Simulation summary

Ca1 Cd1 O2 (R$\bar{3}$m) by PBEsol (remark: without LO-TO splitting) -> highest phonon wavenumber at q = 0 (without LO–TO splitting) 454 cm-1
YSc5AlN7 (R3m), -2% uniaxial strain along [1-100] by PBEsol (remark: without LO-TO splitting) -> highest phonon wavenumber at q = 0 (without LO–TO splitting) 672 cm-1
La1 N1 Ru2 Si2 (I4/mmm) by HSE06 (remark: without LO-TO splitting) -> highest phonon wavenumber at q = 0 (without LO–TO splitting) 982 cm-1
Cr7 V1 (I4/mmm) by PBEsol (remark: without LO-TO splitting) -> highest phonon wavenumber at q = 0 (without LO–TO splitting) 350 cm-1